DFT results

| formula | space group | case | functional | remark | result |
|---|---|---|---|---|---|
| β-Ga2O3 | C2/m, no. 12 | calcium substituting for gallium next to an oxygen vacancy, lowest-energy configuration for each charge state | DD-r2SCAN | not checked against measurements | relaxation volume (charge state -1, electron reservoir at the VBM) 6.4 Å^3; charge-state -1 relaxation volume, Fermi level pinned to the conduction band edge -0.8 Å^3; ∂E^f/∂ε_biax, (001) plane, tensile ε > 0, q = -1, E_F = VBM -76 meV/%; linear coefficient of E_f(ε) for uniaxial stress in the [100] direction, ε > 0 in tension, charge state -1, ε_F at the VBM -50 meV/% |
| amorphous Ta2O5 surface at a coverage of 4.7 OH per nm² | - | C atom (bonded to 3 H and N; one of 2 alike) of intact adsorbed SiMe3(NMe2), at a coverage of 0.79/nm² | PBEsol ΔSCF on r2SCAN+rVV10 geometries | its lab check passed, but had no case like this; one small patch, and a learned potential made the glass; the surface is metastable, as it has a lower form; at best metastable, as a reacted form is lower | C 1s BE (vs. E_vac of the adsorbate-free surface, one-point calibration to experiment) 289.72 eV |